formula, space group, system, method, remark, result
W2S3Se, "P3m1, trigonal", "neutral H_i defect, 24-atom supercell", rev-vdW-DF2, doubtful, calculated largest gap near E_F 0.566 eV
LaCoIrGe2(100) slab, "I-4m2, tetragonal", slab thickness = 8.2 Å, LDA, -, workfunction 4.24 eV
Mg3Y2Si3N8, "Pm, monoclinic", "neutral Vac_N defect (site 1 of 6), supercell size: 32 atoms, reference: pure elements", MS-B86bl, doubtful: it includes the strain energy of another functional's geometry, defect formation energy 2.53 eV
CaIrNiP2, I-4m2, -, PBEsol, -, density of states within about 0.4 eV of the Fermi energy 0.602 states/eV per atom
InGa5AsSb5, P3m1, "Se substituting for Sb (site 1 of 5), 1 in 20", r²SCAN, -, lattice parameter a 4.337 angstrom; length of lattice vector c 21.25 angstrom; ⟨d⟩ from the doped site to its 4 NNs 2.649 angstrom; change in average atomic volume -0.078 %
Ti2Ni-type Hf2Pt, -, "Ti_Hf defect (14-fold site), substitution level 1/16", PBEsol, -, calculated energy gap between occupied and unoccupied states 0.000 eV
BaTb2PdO5(101) slab, "P4/mbm, tetragonal", slab thickness = 4.3 Å, PBEsol, -, total magnetic moment per atom 1.33 μB per atom
Mg14MnGa, "P-6m2, hexagonal", "neutral Mn_Mg defect (next to 2 Ga and 10 Mg), 48-atom supercell", rMS-RPBEl, -, density of states within about 0.4 eV of the Fermi energy 0.431 states/eV per atom; spin polarization near the Fermi level -25.15 %; net magnetic moment of the simulation cell (spin only) 16.04 μB; highest spin moment of any atom 4.052 μB